DFT results

With r²SCAN, we obtain for YMo₂Ga₂ [I4/mmm, #139] a states at the Fermi level per eV per atom of its element (Y 4d) of 0.33, a states at the Fermi level per eV per atom of its element (Mo 4d) of 0.40, a states at the Fermi level per eV per atom of its element (Ga 4s) of 0.005 and a states at the Fermi level per eV per atom of its element (Ga 4p) of 0.11.